DFT results

We ran DFT-PBEsol on the band of the bend of NH bonded to three Al (12 modes per cell) on AlN(10-10), with one F on each top Al and one H on each top N (A_cell = 0.9 nm²) and found that its intensity-weighted harmonic frequency ΣI_iω_i/ΣI_i is 906 cm^-1. When the reaction RhF5* + AlH3F* → RhHF5* + AlH2F* on the Al/Rh-terminated RhAl(110) surface is calculated with optB88-vdW//rev-vdW-DF2 (remark: the same calculation in rev-vdW-DF2 missed its lab check; only an estimate, as no saddle converged; further bonds break past the saddle; the top lies below the separated reactants or products), the activation barrier with respect to the separately adsorbed reactants is 1.49 eV. We ran HSE06-D3(BJ)//r2SCAN+rVV10 with a ωB97M-V cluster correction on the etch step (*Si)3Si(NH2) + H2O(g) → (*Si)2Si(NH2)(OH) + *SiH (H2O breaking the Si-Si back bond) on H-terminated Si(111) (one H per surface Si atom) (1.15 nm² slab model) (remark: not checked against measurements) and found that its reactant adsorption energy (negative if bound) is -0.25 eV and its reaction energy from separated reactants to product is -0.07 eV. When the electron-induced dipolar dissociation of gaseous IrHF2 into H⁻ and IrF2⁺ is calculated with CCSD(T)//ωB97X-D3(BJ) (remark: not checked against measurements), the thermodynamic threshold (T = 0 K) is 12.63 eV. When CH2CHCCH2* + O* → CH2CHCCH* + OH* on Ir(211) is calculated with r2SCAN+rVV10//rev-vdW-DF2 (remark: not checked against measurements), the reaction energy E_rxn, non-interacting separate adsorbates is -0.34 eV. We ran HSE06 on r2SCAN geometries on an O atom (bonded to 2 In and 1 Zn; 3.64 Å from the defect) at an O vacancy (charge +2; the missing O was bonded to 1 In, 1 Ga and 1 Zn; nearest metals In at 2.2 Å, Zn at 2.3 Å, Ga at 2.8 Å, Zn at 3.1 Å and Zn at 3.4 Å) in amorphous In-Ga-Zn oxide (In:Ga:Zn = 1:1:4) (remark: such values missed their lab check; a learned potential made the glass) and found that its C_Q(¹⁷O) is 5.15 MHz. We ran r2SCAN+rVV10 on SiH4 adsorbed on Si0.5Ge0.5(100)-(2×1), with one Cl on each dimer atom (1.22 nm² cell) (remark: one random arrangement of the alloy) and found that its shortest Si–Cl distance between the molecule and the surface (Si in the molecule, Cl in the surface) is 3.62 Å. When the reaction Hf(OCH3)2* + 2 F* → Hf vacancy + HfF2(OCH3)2(g) at a top Hf atom (originally bonded to 6 F) on HfF4 in amorphous form (A = 1.39 nm² per surface cell) is calculated with RPBE//r2SCAN+rVV10 (remark: not checked against measurements; one site of one small amorphous model), the E_des(etch product) is 0.97 eV. When HfO2 (Pca2₁) doped with Sn at 18.8% of the cation sublattice (stress-free boundary conditions, one quasirandom Hf26Sn6O64 simulation cell, whole-cell polarization switching that swaps polar and spacer layers) is calculated with r2SCAN+rVV10 (remark: this method missed its lab check; real films switch at far lower fields), the intrinsic coercive field from the maximum slope of the switching path, forward is 13.1 MV/cm and the backward intrinsic coercive field (maximum-slope estimate from the switching path) is 14.4 MV/cm. We ran rev-vdW-DF2 on a single aluminum atom on the clean, distorted (100) face of cubic TaN (remark: the same calculation in r2SCAN+rVV10 missed its lab check on metal adatoms; a soft, vacancy-free slab, unlike the real crystal) and found that its adsorption energy referenced to the isolated gas-phase atom (negative if bound) is -3.084 eV. When selenium at the oxygen position in monoclinic hafnium dioxide (O site type: 3 × Hf at mean 2.08 Å, spin polarization 0 μB at q = +6 and 1 μB at q = +5, metastable minimum used for q = +5) is calculated with DFT-r2SCAN (remark: it has rearranged away from the named sites; one charge is never the lowest (negative U); an unsure charge correction), the configuration-coordinate difference ΔQ between the q = +6 and q = +5 equilibrium geometries is 4.68 amu^½ Å and the largest atom displacement on changing charge state, +6/+5 is 0.40 Å. When the reaction Mo(PhMe)2* → Mo(PhMe)* + PhMe* on Mo(110) is calculated with rev-vdW-DF2 (remark: this method puts whole depositions too far uphill), the reaction energy E_rxn, non-interacting separate adsorbates is -3.32 eV. We ran ωB97M-V//r2SCAN+rVV10 on the reaction OH* + BuPO3H2 → O2P(OH)Bu* + H2O (BuPO3H2 = butylphosphonic acid) on amorphous Al2O3 with 7.2 OH per nm² (1.11 nm² cell) (remark: not checked against measurements; one patch of a glass that a learned potential made; other bonds change too; the path is probably at a poor site; the slab has a lower form) and found that its adsorbed-product state energy with respect to the isolated reactants is -1.60 eV, its ΔE, separated reactants → separated products is -0.52 eV and its desorption energy E_des of the gas-phase product is 1.08 eV. We ran rev-vdW-DF2 on the band of the O-H stretch of OH bonded to Si (the higher in wavenumber of 2 such; one mode per cell) at the reacting site after the step O-H* + SiH2I2 → O-SiH2I* + HI on (101)-oriented alpha-cristobalite SiO2 with 4.9 Q3 Si-OH surface sites per nm² (A_cell = 1.6 nm²) (remark: such values missed their lab check in r2SCAN+rVV10; the product may have lower forms) and found that its harmonic vibrational frequency is 3708 cm^-1. When a freestanding 0.71 nm (100) film of CoSi2 (cobalt disilicide) (space group Fm-3m) (5 atomic layers, Si-terminated on both sides, ordered Cl adlayer of 7.1 atoms/nm² on the top surface, T = 300 K, transport along [011]) is calculated with PBEsol on rescaled r2SCAN geometries (remark: not checked against measurements), the G_ball/W is 6.76 G₀/nm, the G_ballistic/A is 0.740 ×10¹⁵ S/m², the Sharvin conductance per unit area relative to the bulk value is 0.920, the fraction of bulk conductivity at the same constant scattering time is 0.750 and the ballistic conductance normalised by that of the bare film for the same transport direction is 0.998. When the gas-phase reaction Ni(CO)3(NH3) → Ni(CO)2(NH3) + CO is calculated with PBE0-D3(BJ) (remark: this method missed its lab check), the bond dissociation enthalpy at 298 K is 110.5 kJ/mol and the reaction entropy change at 298 K, 1 bar is 165 J/(mol K). When the gas-phase dissociation Nb(NtBu)Cl2⁺ → Nb(NtBu)Cl + Cl⁺ is calculated with ωB97M-V//ωB97X-D3(BJ) (remark: not checked against measurements), the dissociation energy at 0 K is 10.29 eV. When gaseous Si(NHtBu)⁺ (singlet, cation of: (tert-butylamido)silicon) is calculated with ωB97X-D3(BJ), the d(Si–N) is 1.647 Å. We ran one-shot HSE06 on r2SCAN+rVV10 orbitals and geometries on a free-standing slab model of the anatase (I41/amd) TiO2 (101) surface containing 4 cation layers (2×1 cell, with 2 × (O replaced by 2 F) on each face per 39 Å² cell) (remark: not checked against measurements) and found that its specific surface energy (mean of both faces, relative to the crystal and free HF and H2O at 0 K) is -0.54 J/m^2, its reaction energy ΔEr of the pristine film with HF, releasing H2O, per O replaced by 2 F (negative if favourable) is -1.343 eV and its ionisation potential shift relative to the clean slab (measured from the bulk valence band maximum, averaged over the two faces) is 1.80 eV. When gaseous VI2⁻ (quintet, anion of: vanadium diiodide) is calculated with ωB97X-D3(BJ), the net atomic charge of vanadium in the Hirshfeld scheme is -0.11 e, the Hirshfeld charge q(I) per atom is -0.45 e, the Hirshfeld ρs(V) is 3.83 and the Hirshfeld ρs per I atom is 0.09. When a Ga atom (bonded to 4 O; 3.54 Å from the defect) at interstitial H (charge -1; as H on metal; nearest metals Zn at 1.6 Å, In at 2.1 Å, Ga at 2.4 Å, Ga at 3.1 Å and Ga at 3.2 Å) in amorphous indium gallium zinc oxide with an atomic ratio of In:Ga:Zn = 1:3:2 is calculated with HSE06 on r2SCAN geometries (remark: such values missed their lab check; a learned potential made the glass; usually not the lowest form at this charge; includes a lasting rearrangement of the glass), the NQCC C_Q for Ga-71 is -15.6 MHz. We ran LAK on r2SCAN geometries on an O atom (bonded to 2 In and 1 Zn; 3.71 Å from the defect) at an O vacancy (charge 0; the missing O was bonded to 1 Ga and 2 Zn; nearest metals Ga at 1.4 Å, Zn at 1.6 Å, Zn at 2.4 Å, Zn at 3.2 Å and In at 3.5 Å) in a-InGaZnO4 at a low density of 5.24 g/cm³ (remark: such values missed their lab check; a learned potential made the glass) and found that its C_Q(¹⁷O) is 4.52 MHz. We ran DFT-r2SCAN on an interstitial Cu in organosilicate glass (SiCOH) with a methyl-to-Si ratio of 1 (charge state 0, ground-state site in each structural model, averaged over models) (remark: not checked against measurements; the glass is a bond-switching model) and found that its dissolution energy relative to bulk Cu is 3.35 eV and its dissolution energy with respect to a free Cu atom is -0.55 eV. When the chlorine-on-oxygen substitutional defect in amorphous indium-gallium-zinc oxide (In:Ga:Zn molar ratio of 3:2:1) (O site, original bond lengths 1.84 Å (Ga), 2.08 Å (In), 2.11 Å (In)) is calculated with DFT-HSE06 (remark: a learned potential made the glass; not checked against measurements; one site in one model), the reaction energy Er for occupying the vacant O site from ½Cl2 (charge state going from 0 to +1, electron chemical potential at the CBM, negative if downhill) is -1.60 eV and the reaction energy Er for occupying the vacant O site from ½Cl2 (charge state going from +2 to +1, electron chemical potential at the CBM, negative if downhill) is -0.97 eV. We ran DFT-PBEsol on O-deficient orthorhombic Pca2_1 ZrO2 with uncompensated vacancies on 1.56% of the O sites ((111)-oriented film, +2% biaxial strain, Zr32O63 supercell) (remark: not checked against measurements) and found that its cell length a is 5.298 Å, its b is 5.094 Å and its c-axis lattice constant is 5.095 Å. We ran LAK on r2SCAN geometries on a Ga atom (neighbours O at 1.82, 1.83, 1.87 and 1.87 Å; nearest metal Zn at 2.95 Å; 4.27 Å from the defect) at an O vacancy (charge +1; the missing O was bonded to 1 Ga and 3 Zn; nearest metals Ga at 1.7 Å, Zn at 1.8 Å, Zn at 2.6 Å, Zn at 2.6 Å and Zn at 3.5 Å) in non-crystalline Ga-Zn oxide of metal composition Ga:Zn = 1:2 (remark: a learned potential made the glass; this form is never the stable one in HSE06) and found that its s contribution to the local spin moment in the PAW sphere is 0.002 electrons, its p component of the local spin magnetization in the PAW sphere is 0.003 electrons and its d spin density integrated over the atom's PAW sphere is 0.001 electrons. When the 180° DW on (11-20) in wurtzite-type GaN (armchair inversion domain wall, biaxial strain of -1% normal to the polar axis) is calculated with LDA on r2SCAN+rVV10 geometries (remark: not checked against measurements), the areal energy density of the domain wall is 432 mJ/m² and the activation energy per unit area for moving the entire domain wall one step is 351.5 mJ/m². When aluminum in an interstitial position in Si2CN4 (silicon carbodiimide nitride) (space group Aea2) is calculated with DFT-HSE06 (remark: a lower state may be missing; a charge may not be stable; the carriers may be the host's own; the host's gap may be too narrow; this method missed its lab check), the transition level ε(3-/4-) measured from the VBM is 5.69 eV and the transition level ε(3-/4-) measured down from the CBM is 0.12 eV. When a Zn atom (neighbours O at 1.91, 1.98 and 2.05 Å; nearest metal In at 3.00 Å; 2.16 Å from the defect) at an O vacancy holding one H (charge 0; as H on metal; the missing O was bonded to 1 In and 2 Zn; nearest metals In at 1.6 Å, Zn at 2.2 Å, Zn at 2.4 Å, Zn at 3.1 Å and Ga at 3.4 Å) in amorphous indium gallium zinc oxide with an atomic ratio of In:Ga:Zn = 1:1:2 is calculated with DFT-r2SCAN (remark: a learned potential made the glass; it may ionize in a larger cell; this form is never the stable one in HSE06), the s contribution to the local spin moment in the PAW sphere is 0.020 electrons, the p component of the local spin magnetization in the PAW sphere is 0.020 electrons and the d spin density integrated over the atom's PAW sphere is 0.011 electrons. When the reaction BuPO3H2 → O2P(OH)Bu* + H* (by O-H scission; BuPO3H2 = butylphosphonic acid) on disordered RuO2 layer on Ru(0001), with 3.8 OH per nm² (a model of ruthenium's native oxide) (slab cell with a surface area of 1.57 nm²) is calculated with r2SCAN+rVV10 (remark: a structure isn't fully relaxed; one patch of a glass that a learned potential made), the dTS(H–O) of the bond formed in the reaction is 1.23 Å, the dTS(O–H) of the bond cleaved in the reaction is 1.15 Å and the lower limit of the transition-state imaginary frequency is 327 cm^-1. When detachment of (CH3)3CN from the W adatom of W((CH3)3CN)* on W(110), with (CH3)3CN remaining on the surface is calculated with r2SCAN+rVV10//rev-vdW-DF2 (remark: this method puts whole depositions too far uphill; a bond is so stretched that an adsorbate may be little more than its pieces; a ligand is bound by another atom than usual), the reaction energy E_rxn, non-interacting separate adsorbates is -0.18 eV. We ran DFT-HSE06 on Nb3Ga2 (space group P4/mbm) (r²SCAN geometry) and found that its ρ₀λ product along a (constant mean free path approximation) is 27.0 ×10⁻¹⁶ Ω m², its (ρ₀λ)_c, constant mean free path is 11.6 ×10⁻¹⁶ Ω m² and its ratio λ/⟨σ⟩ of mean free path to direction-averaged conductivity (constant λ) is 18.7 ×10⁻¹⁶ Ω m².